Computed values

With PBEsol, we obtain for the (0001) surface of rhombohedral In₂O₃ (7.3 Å film) a VBM depth below vacuum of 6.8 eV. Measurements on In2O3 (Ia-3) find an ionisation energy of 8.15 eV. With PBE, we obtain for the (110) surface of chalcopyrite CuAlS2 (space group I-42d) (7.6 Å film) a VBM depth below vacuum of 5.5 eV. Calculations on an atomically thin sheet of As₂Sb₂SeS₅ with PBEsol (remark: doubtful) yield a VBM depth below vacuum of 5.1 eV. Calculations on a (110) film of CsCl (about 14 Å thick, with F for the outermost Cl) with LDA yield a VBM depth below vacuum of 4.1 eV. With r2SCAN, we obtain for the (110) surface of chalcopyrite AgInSe2 (space group I-42d) (8.6 Å film) a VBM depth below vacuum of 5.9 eV. With PBE0@PBE, we obtain for the (1 1 0) surface of Pb₂SSe (space group P4/mmm, tetragonal) (6.0 Å film) a VBM depth below vacuum of 5.1 eV. With revPBE, we obtain for the (0 1 0) surface of Ge₂STe (space group Cm, monoclinic) (6.0 Å film) a VBM depth below vacuum of 4.9 eV. With PW91, we obtain for the (1 1 0) surface of Rb₂ClBr (space group P4/mmm, tetragonal) (11.6 Å film) a VBM depth below vacuum of 5.4 eV. Calculations on the (11-20) surface of InGaAlAs3 (space group P3m1) (4.1 Å film) with HSE06 yield a VBM depth below vacuum of 5.7 eV. With PBEsol, we obtain for the (11-20) surface of Pb₂SeTe (space group R-3m, rhombohedral) (4.4 Å film) a VBM depth below vacuum of 4.8 eV. Calculations on an atomically thin sheet of InGaSeTe with PBE (remark: doubtful) yield a VBM depth below vacuum of 4.9 eV. With HSE06, we obtain for the (0 0 1) surface of Si (space group C2/m, monoclinic) (17.4 Å film, hydrogen-capped) a VBM depth below vacuum of 5.2 eV. Calculations on a (11-20) film of CdS (about 8 Å thick) with LDA yield a VBM depth below vacuum of 6.3 eV. With PBE, we obtain for the (11-20) surface of NaLaO₂ (space group R-3m, rhombohedral) (7.2 Å film) a VBM depth below vacuum of 3.7 eV. With LDA, we obtain for the (0001) surface of Al₂S₃ (space group R-3c, rhombohedral) (8.2 Å film) a VBM depth below vacuum of 7.2 eV. With PBEsol, we obtain for the (1 0 0) surface of Mg₃H₂Cl₄ (space group I4/mmm, tetragonal) (14.6 Å film) a VBM depth below vacuum of 7.3 eV. Calculations on the (0 0 1) surface of pyrite-type ZnS₂ (12.0 Å film) with PBE yield a VBM depth below vacuum of 5.2 eV. Calculations on an atomically thin sheet of WMoTe₄ (space group Pmmn, orthorhombic) (4 layers) with HSE06@PBE yield a VBM depth below vacuum of 4.8 eV. Calculations on the (100) surface of SrCaTi2O6 (space group I-42m) (5.5 Å film) with r2SCAN yield a VBM depth below vacuum of 5.8 eV. With PBE+D3(BJ), we obtain for the (11-20) surface of SnGe3 (space group R3m) (4.2 Å film, hydrogen-capped) a VBM depth below vacuum of 4.8 eV. With PBE, we obtain for an atomically thin sheet of MoS₂ (under +1.5% of biaxial strain in its plane) a VBM depth below vacuum of 5.9 eV. Calculations on the (1 0 0) surface of InGaN₂ (space group Pmn2₁, orthorhombic) (6.7 Å film) with RPBE yield a VBM depth below vacuum of 5.2 eV. With revPBE+D3(BJ), we obtain for the (1 1 0) surface of zinc-blende AlN (20.1 Å film) a VBM depth below vacuum of 5.5 eV. When AlN (P63mc) is measured, the ionisation energy is 9.5 eV (air-exposed epitaxial film, unchanged after sputter and anneal, synchrotron ARUPS). With PW91, we obtain for the (11-20) surface of In₂GaSbAs₂ (space group P3m1, trigonal) (4.3 Å film) a VBM depth below vacuum of 5.0 eV.